Simulation summary

CsK2TlCl4 (P2/m) by DFT (LDA) → heat of formation -1.84 eV per atom
TaW2MoCo2 (Fmm2) by DFT-PBEsol → heat of formation -0.09 eV per atom
LaAu2ZnAl (I-4m2) by MS-B86bl → heat of formation -0.73 eV per atom
In4BAs5 (I-4) by mBEEF → heat of formation -0.21 eV per atom
Pb2ZnSnS4 (Pmm2) by PET-OMAD-S (machine-learned potential) → heat of formation -0.48 eV per atom
Hg2Zn2Se3Te (P-4m2) by WC → heat of formation -0.37 eV per atom
Cs2TaBiO6 (Fm-3m) by MS1 → heat of formation -1.69 eV per atom
Ca2AlNbO6 (I4/m) by RPA@r2SCAN (remark: doubtful: it includes the strain energy of another functional's geometry) → heat of formation -3.25 eV per atom
PbSe2 (Fd-3m) by DFT-PBEsol → heat of formation -0.01 eV per atom
KTaF6 (R-3) by r2SCAN+rVV10 → heat of formation -3.49 eV per atom
Mo2Ru2CN (Imm2) by PET-OMAD-S (machine-learned potential) → heat of formation 0.07 eV per atom
Au3Li (P4/mmm) by r2SCAN+SOC → heat of formation -0.27 eV per atom
Sc2ZrAl6 (P6/mmm) by DFT-r2SCAN → heat of formation -0.52 eV per atom
InAlP2 (Pmmn) by MACE-MPA-0 (machine-learned potential) → heat of formation -0.16 eV per atom
HgZn5S6 (P3m1) by DFT-PBEsol → heat of formation -0.70 eV per atom
HgZn3Se3Te (P3m1) by PET-OMat-S (machine-learned potential) → heat of formation -0.49 eV per atom